{"compound": "α-cristobalite SiO2(101) with 4.9 single silanols per nm²", "system": "band of the antisymmetric Si-C stretch of CH3 bonded to Si (mixed with the rock of CH3 bonded to Si; one mode per cell) at the reacting site before the step O-SiMe3* + GaMe3 → O-GaMe2* + SiMe4 (earlier: SiMe3(NMe2) binds at O-H and loses NMe2 as HNMe2), 1.6 nm² cell", "method": "GGA-PBEsol", "remark": "such values missed their lab check in r2SCAN+rVV10; less sure, as it couples to atoms that were held", "ν̃_harm [1/cm]": 670}